Calculated properties

| Formula | Symmetry | Method | Result |
|---|---|---|---|
| orthorhombic Ag4 Si4 Y3 | Immm | r²SCAN | resistivity times mean free path along worst axis 65.3 ×10⁻¹⁶ Ω m² |
| tetragonal Ca2 Ga4 Ge1 Pt3 | P-4m2 | r²SCAN | resistivity times mean free path along worst axis 41.6 ×10⁻¹⁶ Ω m² |
| L10 CrPt | P4/mmm | r²SCAN | resistivity times mean free path along worst axis 10.8 ×10⁻¹⁶ Ω m² |
| CsYbGaTe3 | Cmcm | r2SCAN+rVV10 | resistivity times mean free path along worst axis 731 ×10⁻¹⁶ Ω m²; spin polarisation of current 31 % |
| La2ZnGa10 | I4/mmm | r²SCAN | resistivity times mean free path along worst axis 81.0 ×10⁻¹⁶ Ω m² |
| monoclinic La2 Ni3 Zn2 | C2/m | r²SCAN | resistivity times mean free path along worst axis 34.7 ×10⁻¹⁶ Ω m² |
| orthorhombic Al1 Ga2 La1 | Cmcm | r²SCAN | resistivity times mean free path along worst axis 35.3 ×10⁻¹⁶ Ω m² |
| monoclinic Au2 Ge4 Y3 | C2/m | r²SCAN | resistivity times mean free path along worst axis 33.2 ×10⁻¹⁶ Ω m² |
| BaMgAuGa2 | Imm2 | r²SCAN | resistivity times mean free path along worst axis 19.4 ×10⁻¹⁶ Ω m² |
| monoclinic Ca1 La1 N4 | C2 | r²SCAN | resistivity times mean free path along worst axis 29.3 ×10⁻¹⁶ Ω m² |
| Tl2AgCuCl6 | I4/mmm | r2SCAN+U+rVV10 | resistivity times mean free path along worst axis 81.7 ×10⁻¹⁶ Ω m² |
| Y2Mn3RuGe4 | P-4m2 | r²SCAN | resistivity times mean free path along worst axis 117 ×10⁻¹⁶ Ω m²; spin polarisation of current -33 % |